amorphous SiO2 with one OH group to six Si (modelled as Si36O75H6), reaction Si-O + H2S → Si-SH + H-O of one molecule with one Si-O bond, at one 1.61 Å bond picked for a low product, with the attacked Si bonded to 4 O, and the leaving O to 2 Si at an angle of 141° to the bond / transition-state theory on r2SCAN+rVV10 (remark: not checked against measurements; the glass is a bond-switching model; no tunnelling or back reaction) / log₁₀(k0/s⁻¹) at 25 °C, with the zero-point term absorbed into the prefactor k0: 13.7 / log10 rate coefficient (s⁻¹, molecule already at the bond, 400 °C): -1.2 / log10 of the number of reactions per bond per second at 400 °C when equilibrated with the gas at 1 bar: -6.8 / log₁₀(k0/s⁻¹) at 400 °C, with the zero-point term absorbed into the prefactor k0: 12.9 / log10 rate coefficient (s⁻¹, molecule already at the bond, 900 °C): 4.6 / log10 of the number of reactions per bond per second at 900 °C when equilibrated with the gas at 1 bar: -1.6